Calculated properties

| Crystal | Space group | Functional | Resistivity times mean free path along worst axis [×10⁻¹⁶ Ω m²] |
|---|---|---|---|
| BaAu6Ge3 | R3 | r²SCAN | 21.5 |